alpha-Al2O3 in R-3c, Hf on Al's site next to a vacancy of Al, charge -3, spin 1/2, about C1 symmetry, nucleus: Al with 6 O at 1.86 to 1.95 Å, part of the defect, 3.58 Å from the atom with the most spin by HSE06 (remark: the isotropic part lacks core polarization) -> isotropic ²⁷Al hyperfine coupling a 7.24 MHz, axial ²⁷Al hyperfine coupling b (A∥ = a + 2b) 0.56 MHz
reaction CO* → C* + O* on Al/Co-terminated CoAl(110) precovered with 6.6 AlCl per nm², slab area 0.91 × 10⁻¹⁴ cm² per cell by optB88-vdW//rev-vdW-DF2 (remark: the same calculation in rev-vdW-DF2 missed its lab check on clean surfaces' barriers; any barrier to entering the layer is left out) -> energy of the transition state relative to the gas-phase reactant -0.01 eV
monoclinic hafnia, Mg$_{Hf}$–S$_{O}$ pair, charge +1, spin 1/2, on the O site with 3 Hf at a mean 2.08 Å, about C1 symmetry, nucleus: Mg with 6 O at 2.00 to 2.47 Å and 1 S at 2.43 Å, part of the defect, 2.43 Å from the atom with the most spin by HSE06 (remark: this charge is never the stable one) -> net spin on the atom (in its Voronoi cell) -0.001 electrons
the reaction AlCl3* → AlCl2* + Cl* on Co(0001) by harmonic transition-state theory on r2SCAN+rVV10//rev-vdW-DF2 (remark: the same calculation in rev-vdW-DF2 missed its lab check on barriers; it probably has a faster way to split; an earlier saddle may be higher; a reactant or product has no intact minimum) -> log10 of the backward rate constant in s⁻¹ (300 °C, per site at unit coverages) 10.0